Q: What does DFT-LDA give for ordered In0.6Al0.4P (R3m)?
A: The electron effective mass is 0.10 m₀.

Q: What does MACE-MPA-0 (machine-learned potential) give for ordered Ta0.5Nb0.5Si2 (P2)?
A: The incompressibility is 241 GPa.

Q: What does MACE-MPA-0 (machine-learned potential) give for C2 Mo1 Ti1 (P4/mmm)?
A: The average volume per atom is 10.3 Å³/atom.

Q: What does vdW-DF give for Ni2 P2 Y1 (I4/mmm)?
A: The minimum optical phonon frequency ω_min at the Γ point (imaginary modes negative) is 121.7 1/cm.

Task: estimate the r2SCAN meta-GGA result for Ca1 Hf2 O7 Sr2 (I4mm) (at a pressure of 3 GPa).
Answer: hole effective mass (harmonic mean over directions) 1.383 m₀

Task: estimate the DFT-LDA result for CuFeSeTe (Pmm2) (remark: doubtful: it includes the strain energy of another functional's geometry).
Answer: formation energy from the elements 0.00 eV per atom

Q: What does DFT (PBEsol) give for Fe1 La2 O6 Ti1 (P4/mmm) (at a pressure of 5 GPa)?
A: The density of states at the Fermi level is 0.439 states/eV per atom and the spin polarization ratio near the Fermi energy is -66.10 %.

Q: What does DFT-LDA give for C3 Hf1 Si2 (P3m1)?
A: The electron effective mass is 0.69 m₀.

Q: What does DFT (PBE) give for La1 Mg2 Nb1 O6 (C2/m)?
A: The average volume per atom is 13.7 Å³/atom.

Task: estimate the GFN1-xTB (tight binding) result for Nb2W2S3Se5 (P3m1).
Answer: DOS within ~0.4 eV of E_F 0.539 states/eV per atom

Q: What does DFT-LDA give for ordered InP0.5As0.5 (P-4m2)?
A: The average volume per atom is 26.2 Å³/atom.

Task: estimate the DFT (PBEsol) result for ordered Mg0.5Zn0.5O (P4/mmm) (-1.6% axial strain in the [110] direction).
Answer: average volume per atom 9.5 Å³/atom